Computed values

When In at the Σ9 (114)[1-10] symmetric tilt grain boundary in fcc Cu (substituting for Cu 0.6 Å from the boundary plane, one solute atom per 1.08 nm²) is calculated with r²SCAN (remark: this method missed its lab check), the segregation energy from a substitutional site in bulk Cu (negative if bound) is 0.00 eV.